First-principles data

We ran PBEsol on AsIn3PSb (space group Cm) and found that its lowest optical phonon at the zone centre (negative if imaginary) is 29.02 cm⁻¹.
When CaHfN2 (space group I41/amd) is calculated with PET-OMat-S (machine-learned potential), the lowest optical phonon at the zone centre (negative if imaginary) is -205.4 cm⁻¹.
When MoSe6TaTi (space group P3m1) is calculated with r2SCAN+rVV10, the lowest optical phonon at the zone centre (negative if imaginary) is 21.31 cm⁻¹.
When Al3CuPt2 (space group P-3m1) is calculated with PBEsol, the lowest optical phonon at the zone centre (negative if imaginary) is 55.72 cm⁻¹, the resistivity from phonons at 300 K (in the basal plane) is 11.49 μΩ cm, the resistivity from phonons at 300 K (along c) is 19.53 μΩ cm, the electron-phonon coupling constant λ is 0.470 and the electrons' mean free path at 300 K is 13.76 nm.
We ran r2SCAN on Br4Cs4FrH (space group I4/m) and found that its lowest optical phonon at the zone centre (negative if imaginary) is 10.62 cm⁻¹.
We ran rVV10 on TlSrFCl2 (space group P21/m) (on the lattice of TlCdFCl2) and found that its lowest optical phonon at the zone centre (negative if imaginary) is 35.49 cm⁻¹.
When SrAl2B2O7 (space group R32) is calculated with r2SCAN, the lowest optical phonon at the zone centre (negative if imaginary) is 25.65 cm⁻¹.
When Cu2MgSe4Si (space group I-42m) is calculated with PBEsol, the lowest optical phonon at the zone centre (negative if imaginary) is 53.52 cm⁻¹.
When rock-salt indium arsenide (biaxial ε_∥ = +2%, (001) plane) is calculated with HSE06, the lowest optical phonon at the zone centre (negative if imaginary) is 76.82 cm⁻¹.
We ran r2SCAN on zinc-blende GaSb (space group F-43m) (+2.25% shear strain between [110] and [001]) and found that its lowest optical phonon at the zone centre (negative if imaginary) is 220.2 cm⁻¹.
When CuFr2I6Mo (space group Fm-3m) (at a pressure of 1.5 GPa) is calculated with PBEsol (remark: not the ground state), the lowest optical phonon at the zone centre (negative if imaginary) is 15.67 cm⁻¹.
When TeAsI (space group P63mc) is calculated with LDA, the lowest optical phonon at the zone centre (negative if imaginary) is 24.05 cm⁻¹.